Computed values

## Hg₅W₁₈O₅₄ in P31m, no. 157
G0W0 from r²SCAN, before the exciton results
theoretical fundamental gap from G0W0 without electron–hole interaction: 2.12 eV

## C₄H₂O₂N₄Se₉ in C2, no. 5
G0W0 from r²SCAN, before the exciton results
theoretical fundamental gap from G0W0 without electron–hole interaction: 2.84 eV

## C6ON4Se4 in Cm
G0W0 from r²SCAN, before the exciton results
theoretical fundamental gap from G0W0 without electron–hole interaction: 1.96 eV

## chalcopyrite LiInSe2 in I-42d
G0W0 from r²SCAN, before the exciton results
theoretical fundamental gap from G0W0 without electron–hole interaction: 3.12 eV

## C14H6N6Se in P-1
G0W0 from r²SCAN, before the exciton results
theoretical fundamental gap from G0W0 without electron–hole interaction: 1.41 eV

## Be2SiO4 in I-42d
G0W0 from r²SCAN, before the exciton results
theoretical fundamental gap from G0W0 without electron–hole interaction: 9.60 eV

## NbSbO4 in Pna21
G0W0 from r²SCAN, before the exciton results
theoretical fundamental gap from G0W0 without electron–hole interaction: 4.17 eV

## C₂₀H₁₈O₂N₄ in P1̄, no. 2
G0W0 from r²SCAN, before the exciton results
theoretical fundamental gap from G0W0 without electron–hole interaction: 2.06 eV